- Al$_5$Cu$_5$Co$_2$ (P3m1): DFT (r2SCAN) cell parameter a 2.699 Å, c-axis length 24.19 Å
- Y$_3$Mg$_5$ (Cmmm), Zn substituting for Mg (site 3 of 3), substituted fraction x = 1/20: r2SCAN+SOC (remark: doubtful: it includes the strain energy of another functional's geometry) substitution energy E$_{sub}$ -0.41 eV